According to HSE06 on r2SCAN geometries, an In atom (bonded to 5 O; 3.98 Å from the defect) at interstitial H (charge +1; as a hydroxyl; nearest metals In at 2.6 Å, In at 2.8 Å, In at 2.9 Å, In at 3.2 Å and In at 3.3 Å) in In<sub>2</sub>O<sub>3</sub> with an amorphous structure (remark: such values missed their lab check, which had only other elements; a learned potential made the glass) has a ¹¹⁵In quadrupole coupling C_Q (eQV_zz/h) of 277 MHz.
At the LAK on r2SCAN geometries level, an In atom (with a share of the trapped electrons; neighbours O at 2.11, 2.15, 2.20 and 2.24 Å; nearest metal Ga at 2.88 Å; 1.74 Å from the defect) at an O vacancy (charge 0; the missing O was bonded to 2 In and 1 Ga; nearest metals Ga at 1.4 Å, In at 1.7 Å, In at 2.3 Å, Ga at 3.3 Å and Zn at 3.8 Å) in amorphous InGaZnO4 of low density (4.75 g/cm³) (remark: such values missed their lab check, which had only other elements; a learned potential made the glass; the sign means little, as η is near 1) shows a ¹¹⁵In quadrupole coupling C_Q (eQV_zz/h) of 127 MHz and an electric field gradient asymmetry parameter of 0.97.